Calculated properties

## La3Y2In3 (Immm)
r²SCAN results
average Bader charge of La: 1.11 e
average Bader charge of Y: 0.68 e
average Bader charge of In: -1.48 e

## CdGa4As4Se (R3m)
r²SCAN results
elastic constant C11: 124 GPa
elastic constant C12: 39.0 GPa
elastic constant C13: 33.9 GPa
elastic constant C33: 143 GPa
elastic constant C44: 31.9 GPa
elastic constant C14: -10.2 GPa